Simulation summary

Q: What does mBEEF give for CoSnBiSb in Pm (remark: doubtful: it includes the strain energy of another functional's geometry)?
A: The formation energy is 0.26 eV per atom.

Task: estimate the DFT (r2SCAN) result for C6H12CuN2O8 in P-1 (remark: doubtful: it includes the strain energy of another functional's geometry).
Answer: formation energy -0.60 eV per atom

Q: What does MACE-MPA-0 (machine-learned potential) give for CrPtRuV in Pmmm?
A: The formation energy is -0.25 eV per atom.

Q: What does DFT (PBEsol) give for PtTi8 in I4/mmm?
A: The formation energy is -0.21 eV per atom.

Q: What does DFT (r2SCAN) give for KRb2Ag3O6 in C2/m (C2/m order with 33% unlike pairs)?
A: The formation energy is -0.79 eV per atom.

Q: What does DFT (LDA) give for MgRu3Ta8 in P4/mmm (remark: doubtful: it includes the strain energy of another functional's geometry)?
A: The formation energy is -0.06 eV per atom.

Task: estimate the DFT (LDA) result for PdPtV in Fddd (remark: doubtful: it includes the strain energy of another functional's geometry).
Answer: formation energy -0.46 eV per atom

Task: estimate the DFT (r2SCAN) result for B4NP2Sb in Pm.
Answer: formation energy 0.13 eV per atom

Task: estimate the DFT (PBEsol) result for N2NbO4Sr2Ta in P4bm.
Answer: formation energy -2.45 eV per atom

Q: What does DFT (LDA) give for Cd5S2Te4Zn in Cm (remark: doubtful: it includes the strain energy of another functional's geometry)?
A: The formation energy is -0.39 eV per atom.

Q: What does vdW-DF2 give for CaMg2Ir in Cmcm?
A: The formation energy is -0.57 eV per atom.

Q: What does PET-MAD-S 1.6 (machine-learned potential) give for LaPtSn2 in Cmcm?
A: The formation energy is -0.85 eV per atom.